a-SiO2 with an OH site density of 4.1 sites/nm², reaction O-H* + Ru(tmm)(CO)3 → O-Ru(CO)3(tmm·H)* (Ru(tmm)(CO)3 = tricarbonyl(trimethylenemethane)ruthenium) at a full inhibitor layer of benzoic acid (bound by PhCOOH + OH* → C7H5O2* + H2O; 3.4 per nm²), 1.45 nm² slab cell, gas phase at 10 Pa / transition-state theory on ωB97M-V//r2SCAN+rVV10 (remark: not checked against measurements; from a constrained structure, not a true saddle; one patch of a glass that a learned potential made; other bonds change too; the slab has a lower form; with estimated vibrations) / lg(k/s⁻¹) for the reaction starting from the adsorbed state, 250 °C -16.6
OH-terminated wz-CoO(0001), 5.7 bridge-bonded OH per nm², a model for cobalt's native oxide, reaction O-H* + Ru(EtCp)2 → O-Ru(EtCp)* + EtCpH (Ru(EtCp)2 = bis(ethylcyclopentadienyl)ruthenium) at a full inhibitor layer of 3-hexyne (bound by hexyne + H* → C6H11*; 2.8 per nm²), less one molecule per cell,, 1.40 nm² slab cell, gas phase at 10 Pa / transition-state theory on HSE06-D3(BJ)//r2SCAN+rVV10 (remark: not checked against measurements; with estimated vibrations) / lg(k/s⁻¹) for the reaction starting from the adsorbed state, 250 °C -16.6
β-Si3N4(0001) with 6.0 OH and 6.0 NH per nm², carrying the product of Ru(chd)(CO)3 → Ru(chd)(CO)2* + CO, reaction Ru(chd)(CO)2* + H2 → Ru(chd)(CO)(H2)* + CO, 1.50 nm² slab cell, gas phase at 10 Pa / transition-state theory on optB88-vdW//r2SCAN+rVV10 (remark: not checked against measurements; the reference surface relaxed to a lower form; the slab has a lower form; with estimated vibrations) / lg(k/s⁻¹) for the reaction starting from the adsorbed state, 250 °C -4.9
a-HfO2 with an OH site density of 6.7 sites/nm², reaction O-H* + Hf(NMe2)4 → O-Hf(NMe2)3* + HNMe2 (Hf(NMe2)4 = tetrakis(dimethylamido)hafnium) at a full inhibitor layer of isopropanol (bound by iPrOH + OH* → C3H7O* + H2O; 5.0 per nm²), 1.19 nm² slab cell, gas phase at 10 Pa / transition-state theory on HSE06-D3(BJ)//r2SCAN+rVV10 (remark: not checked against measurements; from a constrained structure, not a true saddle; one patch of a glass that a learned potential made; with estimated vibrations) / lg(k/s⁻¹) for the reaction starting from the adsorbed state, 250 °C -32.0
clean Ru(0001), reaction Ru(tmm)(CO)3 → C7H5O3Ru* + H* (by C-H scission; Ru(tmm)(CO)3 = tricarbonyl(trimethylenemethane)ruthenium) at a full inhibitor layer of FC6H4NH2 (bound by FC6H4NH2 → C6H5NF* + ½ H2; 2.5 per nm²), 1.57 nm² slab cell, gas phase at 10 Pa / transition-state theory on optB88-vdW//r2SCAN+rVV10 (remark: not checked against measurements; from a constrained structure, not a true saddle; the top may be a constrained point on the way into the layer; with estimated vibrations) / lg(k/s⁻¹) for the reaction starting from the adsorbed state, 250 °C -3.5 / decadic logarithm of the reverse reaction rate constant, k in s⁻¹, at 250 °C 6.1 / base-10 logarithm of the reactive sticking coefficient, 250 °C -14.5
clean Mo(110), reaction Ru(tmm)(CO)3 → Ru(tmm)(CO)2* + CO* (Ru(tmm)(CO)3 = tricarbonyl(trimethylenemethane)ruthenium) at a full inhibitor layer of acetylacetone (enol) (bound by Hacac → C5H7O2* + ½ H2; 3.3 per nm²), less one molecule per cell,, 1.54 nm² slab cell, gas phase at 10 Pa / transition-state theory on optB88-vdW//r2SCAN+rVV10 (remark: not checked against measurements; from a constrained structure, not a true saddle; the top may be a constrained point on the way into the layer; the top may be too high; with estimated vibrations) / lg(k/s⁻¹) for the reaction starting from the adsorbed state, 250 °C 3.7 / decadic logarithm of the reverse reaction rate constant, k in s⁻¹, at 250 °C 1.3 / log10 of the forward rate per site in s⁻¹ at 250 °C, ignoring the reverse reaction -4.0
clean Cu(111), reaction [CH3S]* + Ru(tmm)(CO)3 → [CH3S]Ru(tmm)(CO)2* + CO (Ru(tmm)(CO)3 = tricarbonyl(trimethylenemethane)ruthenium) at a full inhibitor layer of methanethiol (bound by MeSH → CH3S* + ½ H2; 6.1 per nm²), 1.48 nm² slab cell, gas phase at 10 Pa / transition-state theory on rev-vdW-DF2//r2SCAN+rVV10 (remark: not checked against measurements; an unconfirmed saddle; with estimated vibrations) / lg(k/s⁻¹) for the reaction starting from the adsorbed state, 250 °C -6.7 / base-10 logarithm of the reactive sticking coefficient, 250 °C -20.8
Si(100)-(2×1), with one H on each dimer atom, reaction MoOCl4 → MoOCl3* + Cl* (opening one of the surface's Si-Si bonds), 1.18 nm² cell, gas at 10 Pa / transition-state theory on rev-vdW-DF2//r2SCAN+rVV10 (remark: this method missed its lab check on sticking probabilities; a higher saddle may lie on the way; a spin crossing wasn't calculated; an electron probably moves on adsorption; an unconfirmed saddle; from a constrained structure, not a true saddle; its electronic state is in doubt; the path was followed in a higher electronic state) / lg(k/s⁻¹) for the reaction starting from the adsorbed state, 250 °C 2.5
TiN(111), with a full layer of O in the places of the next N, and H on one O in three, carrying the product of Ru(chd)(CO)3 → Ru(chd)(CO)2* + CO, reaction Ru(chd)(CO)2* + H2 → RuH(chd)(CO)2* + H* (with that H on an atom that held the fragment), 0.93 nm² cell, gas at 10 Pa / transition-state theory on rev-vdW-DF2//r2SCAN+rVV10 (remark: not checked against measurements; with estimated vibrations) / lg(k/s⁻¹) for the reaction starting from the adsorbed state, 250 °C 4.9
pristine cubic TaN(100), distorted, reaction HfCp(OMe)3 → Hf(C5H5)(OMe)2* + OMe* (HfCp(OMe)3 = (cyclopentadienyl)trimethoxohafnium), 1.54 nm² slab cell, gas phase at 10 Pa / transition-state theory on optB88-vdW//r2SCAN+rVV10 (remark: r2SCAN+rVV10 missed its lab check on sticking probabilities; a structure isn't fully relaxed; its electronic state is in doubt; the ideal slab's distortion is peculiar to this cell; with estimated vibrations) / lg(k/s⁻¹) for the reaction starting from the adsorbed state, 250 °C -3.8
H/Si0.5Ge0.5(100)-(2×1) (two H per dimer, one on each atom), reaction Si-H* + SiH3Cl → Si-Cl* + SiH4, 1.22 nm² slab cell, gas phase at 10 Pa / transition-state theory on rev-vdW-DF2//r2SCAN+rVV10 (remark: this method missed its lab check on sticking probabilities; one random arrangement of the alloy; with estimated vibrations) / lg(k/s⁻¹) for the reaction starting from the adsorbed state, 250 °C -2.4
a-MoO3 surface (4.1 OH nm⁻²) representing the native oxide of molybdenum, reaction Ru(tmm)(CO)3 → Ru(tmm)(CO)2* + CO (Ru(tmm)(CO)3 = tricarbonyl(trimethylenemethane)ruthenium) at a full inhibitor layer of butylphosphonic acid (bound by BuPO3H2 + OH* → PC4H10O3* + H2O; 3.4 per nm²), 1.46 nm² slab cell, gas phase at 10 Pa / transition-state theory on rev-vdW-DF2//r2SCAN+rVV10 (remark: not checked against measurements; from a constrained structure, not a true saddle; one patch of a glass that a learned potential made; with estimated vibrations) / lg(k/s⁻¹) for the reaction starting from the adsorbed state, 250 °C -8.8
a-Al2O3 with an OH site density of 7.2 sites/nm², reaction O-[C4H12NSi]* + MoCl5 → O-MoCl4* + [C4H12NSi]Cl at a full inhibitor layer of bis(dimethylamino)dimethylsilane (bound by SiMe2(NMe2)2 + H* → SiC4H12N* + C2H7N; 1.8 per nm²), 1.11 nm² slab cell, gas phase at 10 Pa / transition-state theory on optB88-vdW//r2SCAN+rVV10 (remark: not checked against measurements; an unconfirmed saddle; one patch of a glass that a learned potential made; other bonds change too; the slab has a lower form; with estimated vibrations) / lg(k/s⁻¹) for the reaction starting from the adsorbed state, 400 °C 3.8
OH-terminated wurtzite ZnO(0001) with a bridging hydroxyl density of 5.6 nm⁻², reaction O-[C3H9Si]* + Hf(NMe2)4 → O-Hf(NMe2)3* + [C3H9Si]NMe2 (Hf(NMe2)4 = tetrakis(dimethylamido)hafnium) at a full inhibitor layer of (dimethylamino)trimethylsilane (bound by SiMe3(NMe2) + H* → SiC3H9* + C2H7N; 2.8 per nm²), less one molecule per cell,, 1.44 nm² slab cell, gas phase at 10 Pa / transition-state theory on optB88-vdW//r2SCAN+rVV10 (remark: not checked against measurements; an unconfirmed saddle; the polar slab has an unscreened field; with estimated vibrations) / lg(k/s⁻¹) for the reaction starting from the adsorbed state, 250 °C -1.6
clean W(110), reaction [C2H3O2]* + Hf(MeCp)2Me2 → Me* + [C2H3O2]Hf(MeCp)2Me* (Hf(MeCp)2Me2 = dimethylbis(methylcyclopentadienyl)hafnium) at a full inhibitor layer of acetic acid (bound by AcOH → C2H3O2* + ½ H2; 7.4 per nm²), 1.48 nm² slab cell, gas phase at 10 Pa / transition-state theory on optB88-vdW//r2SCAN+rVV10 (remark: not checked against measurements; from a constrained structure, not a true saddle; its electronic state is in doubt; with estimated vibrations) / lg(k/s⁻¹) for the reaction starting from the adsorbed state, 250 °C -54.1
hexagonal-phase La2O3(0001) hydroxylated to 10.0 OH groups/nm², reaction O-H* + HfCl4 → O-HfCl3* + HCl, 1.20 nm² slab cell, gas phase at 10 Pa / transition-state theory on rev-vdW-DF2//r2SCAN+rVV10 (remark: this method missed its lab check on sticking probabilities; a higher saddle may lie on the way; includes a rearrangement of the surface; other bonds change too; the saddle may be that of another motion; the slab has a lower form; the surface has many forms, and lower ones may exist) / lg(k/s⁻¹) for the reaction starting from the adsorbed state, 250 °C 2.2
adsorbate-free (111) surface of CoSi2 whose outermost trilayer is Si-Co-Si, reaction [C6H5N]H* + MoO2Cl2 → [C6H5N]MoOCl2(OH)* at a full inhibitor layer of aniline (bound by aniline → C6H6N* + H*; 3.6 per nm²), 1.10 nm² slab cell, gas phase at 10 Pa / transition-state theory on rev-vdW-DF2//r2SCAN+rVV10 (remark: not checked against measurements; an unconfirmed saddle; with estimated vibrations) / lg(k/s⁻¹) for the reaction starting from the adsorbed state, 400 °C -1.5
model ruthenium native oxide, disordered RuO2 on Ru(0001), OH density 3.8 per nm², reaction [C5H7O2]* + Ru(tmm)(CO)3 → [C5H7O2]Ru(tmm)(CO)2* + CO (Ru(tmm)(CO)3 = tricarbonyl(trimethylenemethane)ruthenium) at a full inhibitor layer of acetylacetone (enol) (bound by Hacac + OH* → C5H7O2* + H2O; 2.5 per nm²), 1.57 nm² slab cell, gas phase at 10 Pa / transition-state theory on rev-vdW-DF2//r2SCAN+rVV10 (remark: not checked against measurements; its electronic state is in doubt; one patch of a glass that a learned potential made; with estimated vibrations) / lg(k/s⁻¹) for the reaction starting from the adsorbed state, 250 °C -2.7